DFT results

Q: What does PET-OMAD-S (machine-learned potential) give for SrRh6Sn3As (P-6m2, no. 187)?
A: The C44 is 80.78 GPa, the Poisson's ratio ν_H in the Hill approximation is 0.314, the polycrystalline longitudinal elastic wave velocity v_l is 4.920 km/s, the aggregate shear-wave velocity V_S is 2.563 km/s and the Debye temperature from elastic constants is 329.5 K.

Task: estimate the MACE-MPA-0 (machine-learned potential) result for InGa6Sb5As2 (R3m, no. 160).
Answer: C44 21.52 GPa, Poisson's ratio ν_H in the Hill approximation 0.285, Vickers hardness H_V from an empirical formula 3.729 GPa, polycrystalline longitudinal elastic wave velocity v_l 3.940 km/s, aggregate shear-wave velocity V_S 2.160 km/s and Debye temperature from elastic constants 233.5 K

Task: estimate the PET-OMat-S (machine-learned potential) result for LaRu2FeO6 (R3).
Answer: C44 47.85 GPa, Poisson's ratio ν_H in the Hill approximation 0.381, polycrystalline longitudinal elastic wave velocity v_l 5.747 km/s, aggregate shear-wave velocity V_S 2.524 km/s and Debye temperature from elastic constants 372.0 K

Q: What does MEAM (force field) give for TiCo8 (I4/mmm, no. 139)?
A: The C44 is 106.6 GPa, the Poisson's ratio ν_H in the Hill approximation is 0.369, the polycrystalline longitudinal elastic wave velocity v_l is 5.628 km/s, the aggregate shear-wave velocity V_S is 2.561 km/s and the Debye temperature from elastic constants is 382.7 K.